First-principles data

r2SCAN run on intermetallic TiAl (space group P4/mmm, tetragonal), L1_0 structure, (001) plane stretched equally in both in-plane directions, free to relax along its normal (remark: run without spin, though a magnetic state lies lower at the highest stress) finished: strain energy (at 0.8% biaxial strain) = 1.3 meV/atom, strain energy (at 2% biaxial strain) = 7.4 meV/atom, strain energy (at 4% biaxial strain) = 26.6 meV/atom, strain energy (at 6% biaxial strain) = 54.3 meV/atom
HSE06 on r²SCAN+rVV10 geometries run on polar orthorhombic (Pca21) HfO2 with Al on 6.25% of the cation sites and H on 3.12% of the anion sites, stress-free, one quasi-random Hf30Al2O62H2 cell (remark: not checked against measurements) finished: theoretical band gap (counting any defect levels) = 5.83 eV
r²SCAN+rVV10 run on silicon (amorphous, hydrogenated, 10 at.% H, cell formula H12Si108), one Kr atom, at one cell's bottleneck, in a ring of 8 Si atoms, centred 2.17 Å from the nearest atom of the undisturbed glass, closest contact Kr to Si 2.82 Å, at the transition state (remark: a learned potential made the glass; bonds of the glass change; a lower path may be missing) finished: harmonic wavenumber of the guest with the glass held still (highest mode) = 180 cm-1, harmonic wavenumber of the guest with the glass held still (2nd highest mode) = 180 cm-1
r2SCAN run on HfN (space group Fm-3m), free-standing 0.43 nm diameter [110] nanowire, 4 atoms per repeat, as Hf2N2 finished: share of the bulk's bonds lost in the ideal cut (bonds of up to 2.7 Å) = 50 %, share of undercoordinated atoms in the ideal cut = 100 %
LAK on r²SCAN geometries run on a-In–Ga–Zn–O with cation ratio In:Ga:Zn = 2:3:1, O atom (neighbours Ga at 1.87 Å (which has 6 O), In at 2.08 Å (6 O), In at 2.12 Å (5 O); 3.84 Å from the defect) at an O vacancy (charge +2; the missing O was bonded to 2 In and 2 Zn; nearest metals In at 1.8 Å, Zn at 2.0 Å, Zn at 2.3 Å, In at 3.0 Å and Ga at 3.3 Å) (remark: such values missed their lab check; a learned potential made the glass) finished: quadrupole coupling C_Q of ¹⁷O = 4.21 MHz, field-gradient asymmetry η = 0.81
rev-vdW-DF2 run on bilayer of WSiGeN4 (N-Si-N-W-N-Ge-N from the bottom) in AbBcBbA CbBaBbC stacking, anion positions in capital letters, lowest atomic plane first (remark: not checked against measurements) finished: energy relative to AbBcBbA BaAcAaB stacking = 39.92 meV per unit cell, interlayer spacing between the facing atomic planes = 3.074 Å, electrostatic potential step (vacuum above minus below) = -985.3 mV, interlayer shear mode of rigid layers = 7.8 cm-1, interlayer breathing mode of rigid layers = 23.1 cm-1
a collision-limit estimate on ωB97M-V//PBE0-D3(BJ) run on gas-phase reaction AlH2Me → AlH2 + Me (remark: not checked against measurements) finished: log10 of an upper bound on the high-pressure rate constant in s⁻¹ (200 °C) = -21.8, log10 of an upper bound on the high-pressure rate constant in s⁻¹ (300 °C) = -14.9, log10 of an upper bound on the high-pressure rate constant in s⁻¹ (400 °C) = -10.1
r2SCAN run on VSi2 (vanadium silicide) (space group P6222, hexagonal), P on Si's site near Si on V's site finished: distance from the P defect atom to the nearest Si site of the perfect lattice = 0.11 Å
HSE06 ΔSCF on r²SCAN+rVV10 geometries run on fluorinated (-111) surface of monoclinic HfO2 with 18.3 F atoms per nm², Si atom (bonded to O and 3 C) of intact adsorbed SiMe3(OMe), surface coverage 0.76 nm⁻² (remark: its lab check passed, but had no case like this; the surface is metastable, as it has a lower form; a bond of the surface opens) finished: core-level Si 2p3/2 binding energy (from the vacuum level of the adsorbate-free surface, calibrated to one measured line) = 108.22 eV
ωB97M-V//ωB97X-D3(BJ) run on gaseous Ni(OH)(dmap), name: (1-dimethylamino-2-propoxo)(hydroxo)nickel (remark: not checked against measurements; spin-contaminated) finished: vertical ionization energy = 8.62 eV
HSE06 on r²SCAN geometries run on amorphous In-Ga-Zn oxide (In:Ga:Zn = 10:1:1), O atom (bonded to 4 In at 2.10 to 2.28 Å), defect-free, quenched sample 6 (remark: such values missed their lab check; a learned potential made the glass) finished: quadrupole coupling C_Q of ¹⁷O = -1.84 MHz
PBEsol + Kubo-Greenwood run on Ta (space group Im-3m, cubic), W randomly substituted for Ta, concentration of 12.0 per 100 host sites, no thermal vibrations, isotropic average finished: residual resistivity = 4.8 μΩ cm, residual resistivity per defect concentration = 0.40 μΩ cm per % of sites
r²SCAN ΔSCF on r²SCAN+rVV10 geometries run on wurtzite (B4) ZnO with a bare (10-10) surface, C atom (bonded to 3 H and C) of intact adsorbed EtOH, surface coverage 0.75 nm⁻² (remark: not checked against measurements) finished: core-level C 1s binding-energy shift (relative to C bonded to 3 H and C in gaseous EtOH) = -0.49 eV, initial-state part of the C 1s shift (relative to C bonded to 3 H and C in gaseous EtOH) = 1.03 eV, final-state (screening) part of the C 1s shift (relative to C bonded to 3 H and C in gaseous EtOH) = -1.52 eV
ωB97M-V//ωB97X-D3(BJ) run on YCl2⁻ formation through loss of neutral NiPr2 in DEA to gaseous YCl2(NiPr2) (remark: not checked against measurements) finished: thermochemical threshold energy at 0 K = 2.38 eV
r²SCAN+rVV10 run on wurtzite AlN(0001) film sandwiched between two Pt(111) electrodes under short-circuit boundary conditions, 8 cation planes thick, fcc Pt strained to fit the film, abrupt single-domain model, with 1 N added for each outermost cation at its top interface, polarized away from the top interface, planes counted from the interface that the polarization points away from (remark: not checked against measurements; an electrode reconstructed) finished: out-of-plane polar cation-anion offset in cation plane 1 = 0.58 Å, out-of-plane polar cation-anion offset in cation plane 2 = 0.58 Å, out-of-plane polar cation-anion offset in cation plane 3 = 0.58 Å, out-of-plane polar cation-anion offset in cation plane 4 = 0.58 Å, out-of-plane polar cation-anion offset in cation plane 5 = 0.58 Å, out-of-plane polar cation-anion offset in cation plane 6 = 0.58 Å
ωB97M-V/SMD//B3LYP-D4 run on the aqueous oxidation of the Ge-Ge bond of GeH(GeH3)2-GeH3 (a cluster model of germanium) by H2O2 with NH3, 3 further explicit waters, etchant at 1 mol/L, its parts already together, one-step oxidation (remark: this method missed its lab check) finished: electronic energy of the reactant complex relative to the separated reactants = -32.0 kJ/mol, electronic energy of the transition state relative to the separated reactants (2 Ge-O bonds form, Ge-Ge breaks and O-O breaks) = 86.0 kJ/mol, electronic energy of the product complex relative to the separated reactants = -375.4 kJ/mol
HSE06 run on wurtzite AlN (space group P63mc, hexagonal), Ga substituting for Al adjacent to the N vacancy (Ga_Al–V_N), N↑ − N↓ equivalent to 1 μB at q = 0 and 0 μB at q = -1, higher-lying local minimum at q = 0 finished: mass-weighted displacement ΔQ between the charge states (0/-1) = 1.57 amu^½ Å, largest displacement of an atom between the charge states (0/-1) = 0.12 Å
r2SCAN run on regular Hf–O bond, near-interface, HfSiO4 on Si(001), 1.4 Å into the amorphous HfSiO4 from interface 1, the upper (001) face of Si against HfSiO4, total charge 0, reaction: Hf-O + H2O → Hf-OH + H-O (remark: one path at one site in one model; the bonds that change differ from those named; not checked against measurements) finished: forward barrier = 1.74 eV, reverse barrier = 0.51 eV, reaction energy (final less initial state) = 1.23 eV
LDA run on an antiparallel bilayer of CdBr2 in AbC AcB stacking, sites lettered from the bottom, anions in capitals (remark: not checked against measurements) finished: interlayer spacing between the facing atomic planes = 3.024 Å, electrostatic potential step (vacuum above minus below) = 4.8 mV, interlayer shear mode of rigid layers = 13.6 cm-1, interlayer breathing mode of rigid layers = 26.8 cm-1, mean electrostatic potential at the upper layer's atoms minus the lower's = 5.3 mV
LAK on r²SCAN geometries run on indium gallium oxide (amorphous, 1 In per 1 Ga), Ga atom (bonded to 4 O; 2.28 Å from the defect) at interstitial H (charge -1; as a hydroxyl; nearest metals Ga at 2.3 Å, Ga at 2.5 Å, In at 2.5 Å, In at 3.2 Å and In at 3.2 Å) (remark: such values missed their lab check; a learned potential made the glass; metals trap two of the electrons, and in HSE06 such forms are almost never as stable as charge +1; includes a lasting rearrangement of the glass) finished: quadrupole coupling C_Q of ⁷¹Ga = 14.6 MHz
rev-vdW-DF2 run on pristine GaN(10-10), band of the antisymmetric Ga-N stretch of N bonded to three Ga and Hf (the 3rd highest in wavenumber of 3 such; one mode per cell) at the reacting site after the step HfCl4 → HfCl3* + Cl*, in-plane cell area of 1.0 nm² (remark: not checked against measurements; the product may have lower forms; less sure, as it couples to atoms that were held) finished: infrared intensity (per cell, field normal to the surface) = 5.7 km/mol
ωB97X-D3(BJ) (ωB97X-V for some structures) run on gas-phase reaction Ru(cymene) + Si(OH)3(Si(OH)3) → Ru(Si(OH)3)2(cymene), second reactant: a molecular model of an oxygen vacancy, which is an Si-Si bond; surface modeled: silica; cymene: p-cymene finished: activation entropy at 298 K and 1 bar (from separated reactants, singlet path) = -239.5 J/(mol K), zero-point contribution to the activation enthalpy (from separated reactants, singlet path) = 9.2 kJ/mol
r²SCAN+rVV10 run on β-Si3N4(0001) slab covered with 6.0 F/nm² and 6.0 NH/nm², etch step (*N)SiF3 + COF2(g) → *N(COF) + SiF4(g) (COF2 breaking the last Si-N back bond; once the site has reacted with 2 HF), simulation cell of 1.50 nm² finished: zero-point correction to the activation barrier (from the adsorbed state) = -0.04 eV, zero-point correction to the transition-state energy (relative to the separated reactants) = -0.02 eV, zero-point correction to the adsorption energy before reaction = 0.02 eV, zero-point correction to the reaction energy (from the separated reactants to the separated products) = 0.00 eV
binary-encounter-Bethe (BEB) theory on G0W0 levels//ωB97X-D3(BJ) run on gaseous V(NMe2)4, name: tetrakis(dimethylamido)vanadium (remark: not checked against measurements) finished: peak total electron-impact ionization cross section = 40.6 Å², electron energy at the peak of the ionization cross section = 73 eV
HSE06 run on 4H-SiC (space group P63mc), Be on Si's site next to Mg on Si's site, on the quasi-cubic site of Si and the quasi-cubic site of Si, net spin 0 μB at charge -2 and 1 μB at charge -3, in a metastable form at charge -3 (remark: the spin is unsure; the pair isn't bound at some charges; such energies were too low in their lab check) finished: vertical emission energy if radiative (electron capture at charge -2) = 0.96 eV, vertical photoionization energy (electron release from charge -3) = 1.98 eV, vertical emission energy if radiative (hole capture at charge -3) = 1.16 eV, vertical photoionization energy (hole release from charge -2) = 2.18 eV
r2SCAN run on hexagonal La2O3 (space group P-3m1, trigonal), Hf substituting for La adjacent to N substituting for O (Hf_La–N_O), charge 0, at a 4-fold site of O, C3v symmetry, atom: the defect's N, with 1 Hf, 3 La and 3 O as neighbours finished: single-atom (Einstein) wavenumber (stiffest axis, with all other atoms held) = 688 cm-1, single-atom (Einstein) wavenumber (middle axis, with all other atoms held) = 485 cm-1, single-atom (Einstein) wavenumber (softest axis, with all other atoms held) = 485 cm-1
LAK on r²SCAN geometries run on a-In–Ga–Zn–O with cation ratio In:Ga:Zn = 5:1:6, O atom (bonded to 2 In, 1 Ga and 1 Zn; 2.86 Å from the defect) at an O vacancy holding one H (charge +1; as H on metal; the missing O was bonded to 3 In and 1 Ga; nearest metals Ga at 1.7 Å, In at 2.4 Å, In at 2.4 Å, In at 2.8 Å and Zn at 3.5 Å) (remark: such values missed their lab check; a learned potential made the glass; the sign means little, as η is near 1) finished: quadrupole coupling C_Q of ¹⁷O = 2.53 MHz
PBEsol run on alpha-cristobalite SiO2 (101) surface carrying 4.9 × 10¹⁴ single silanols/cm², band of the bend of CH bonded to two C and Hf (the 3rd highest in wavenumber of 4 such; 6 modes per cell) at the reacting site after the step O-H* + Hf(MeCp)2Me(OMe) → O-Hf(MeCp)2Me* + MeOH, in-plane cell area of 1.6 nm² (remark: such values missed their lab check in r2SCAN+rVV10; the product may have lower forms) finished: harmonic wavenumber (intensity-weighted mean) = 854 cm-1
r²SCAN-D4//ωB97X-D3(BJ) run on the gas-phase ligand exchange Ir(Me-amd)(CO)2 + Si2H6 → IrH(CO)2 + CH3NC(CH3)N(CH3)SiH2SiH3, Me-amd: N,N'-dimethylacetamidinate (remark: not checked against measurements) finished: reaction enthalpy at 298 K = 125.9 kJ/mol
r²SCAN+rVV10 run on shorted capacitor of polar (Pca21) Hf0.5Zr0.5O2 (001) on Ti-ended TiN(111) and under Nb-ended NbN(111), 8 cation planes thick, ordered alloy, rock-salt TiN and rock-salt NbN strained to fit the film, abrupt single-domain model, polarization counted from cubic fluorite, polarized toward the top interface, at the interface that the polarization points away from (remark: not checked against measurements; an electrode reconstructed) finished: distance from the film's outermost cations to the electrode's first plane = 2.77 Å, buckling of the electrode's first plane = 0.16 Å, Bader charge of the nearer half of the electrode = 6.03 e/nm², mean Bader charge of the film's outermost O = -1.40 e, greatest height of the film's O beyond its outermost cations = 1.67 Å
DD-r²SCAN run on MgO (space group Fm-3m), Ag on Mg's site, net spin 1 μB at charge +2 and 2 μB at charge +1 (remark: the carrier changes its orbital on the way; such barriers missed their lab check, and real ones can be far lower) finished: Marcus capture barrier (hole capture at charge +1) = 0.02 eV
B3LYP-D4/C-PCM run on first intermediate in the aqueous cleavage of the Ge-Ge bond of GeH(GeH3)(OH)-GeH3 (a cluster model of germanium) by HF with H3O⁺, 3 further explicit waters, etchant at 1 mol/L, its parts already together, associative path; at this point: adduct finished: Ge-Ge distance (bond to the leaving group) = 2.441 Å, Ge-F distance (new bond) = 1.916 Å, angle between the new bond and the bond to the leaving group = 98 degrees